Computed values

formula, case, functional, remark, ⟨d⟩ of the stretching bonds [angstrom]
hydroxylated (101) face of α-cristobalite SiO2 with 4.9 OH nm⁻² present as single silanols, "band of the Si-O stretch of OH bonded to Si (one mode per cell) at the reacting site after the step O-HfCl3* + H2S → O-HfCl2(SH)* + HCl (earlier: HfCl4 binds at O-H and loses Cl as HCl), 1.6 nm² cell", rev-vdW-DF2, the product may have lower forms, 1.628